First-principles data

The etch step (*Ge)(*GeF)GeF2 + HCl(g) → (*Ge)GeClF2 + *GeHF (HCl breaking the Ge-Ge chain bond; once the site has reacted with 1 F2) on F/Ge(110) at a coverage of one F on every top-layer Ge atom (1.36 nm² cell) was studied in RPBE//r2SCAN+rVV10 (remark: not checked against measurements), where its ΔE$_{ads}$ prior to reaction (< 0 when bound) equals 0.03 eV, its ΔE$_{rxn}$ from isolated reactants to product equals 0.63 eV and its net energy change from non-interacting reactants to product at the preferred site among those tested equals 0.59 eV.
Within HSE06-D3(BJ)//r2SCAN+rVV10, the reaction In-O-H* + ZnEt2 → In-O-ZnEt* + C2H6 (next cycle's ligand exchange; following O-H* + InMe3 → O-InMe2* + CH4 and then O-InMe2* + H2O → O-InMe(OH)* + CH4 and then O-InMe(OH)* + H2O → O-In(OH)2* + CH4; the grafted In is bonded to one O and one OH of the surface) on α-cristobalite SiO$_2$(101) with a single-silanol density of 4.9 nm⁻² (1.63 nm² cell) (remark: not checked against measurements; the starting surface has a lower form) is found to have a ΔE$_{ads}$ of the pre-reaction complex (negative when bound) of -0.76 eV.
Within ωB97M-V//r2SCAN+rVV10, the reaction H2O(g) → OH* + H* (dissociative adsorption; OH goes to the Ga atom and H to the As atom) at two top atoms that face each other across a trough (bare Ga and bare As) on clean GaAs(110) (1.35 nm² cell) (remark: not checked against measurements) is found to have an adsorption energy of the reactant before it reacts (negative values mean binding) of -0.93 eV and an energy of reaction, from isolated reactants to product of -0.17 eV.
The reaction O-TiCl3* + H2O → O-TiCl2(OH)* + HCl (co-reactant's ligand exchange; following O-H* + TiCl4 → O-TiCl3* + HCl; the grafted Ti is bonded to two O of the surface) on hydroxylated m-HfO$_2$($\bar{1}$11) surface with 2.3 nm⁻² terminal and 2.3 nm⁻² bridging OH (1.31 nm² cell) was studied in r2SCAN+rVV10 (remark: not checked against measurements), where its ΔE$_{ads}$ of the pre-reaction complex (negative when bound) equals -1.52 eV, its ΔE from infinitely separated reactants to infinitely separated products equals 0.28 eV and its reaction energy from separated reactants to separated products at the most favorable site found equals -0.30 eV.
The etch step (*N)3Si(OH) + H2O(g) → (*N)2Si(OH)2 + *NH (H2O breaking the Si-N back bond, with a neighbouring group of the surface as the proton's relay) on β-Si$_3$N$_4$(10$\bar{1}$0) with surface group densities of 4.5 nm⁻² for NH$_2$ and 4.5 nm⁻² for NH (1.32 nm² cell) was studied in r2SCAN+rVV10 (remark: not checked against measurements), where its ΔE$_{ads}$ prior to reaction (< 0 when bound) equals -0.62 eV, its ΔE$_{rxn}$ from isolated reactants to product equals -0.30 eV and its net energy change from non-interacting reactants to product at the preferred site among those tested equals -0.42 eV.
Within r2SCAN+rVV10, the reaction Si4H10(g) → Si2H5* + Si2H5* (dissociative adsorption; the two halves go to the two atoms of one dimer) at whichever two nearby dimer atoms give the lowest path (bare Si and bare Si) on clean Si(001)-2x1 (2.36 nm² cell) (remark: not checked against measurements) is found to have an adsorption energy of the reactant before it reacts (negative values mean binding) of -0.98 eV, an energy of reaction, from isolated reactants to product of -2.90 eV and a product energy referenced to the separated reactants, at the energetically preferred site found of -2.96 eV.